Computed values

When an isolated [100] wire in vacuum, 0.63 nm in diameter, of ditantalum silicide [I4/mcm] (12 atoms per repeat, as Ta8Si4, 300 K, current along the wire) is calculated with RPBE on rescaled r2SCAN geometries (remark: not checked against measurements; very sensitive to the Fermi level), the ballistic Landauer conductance is 1.32 G₀, the ballistic Landauer conductance per cross-sectional area G/A is 0.321 ×10¹⁵ S/m², the per-area ballistic conductance ratio (G/A)/(G/A)_bulk is 0.800, the conductivity relative to bulk at the same constant relaxation time is 0.741 and the relative contribution of the majority spin channel to the total ballistic conductance is 58 %.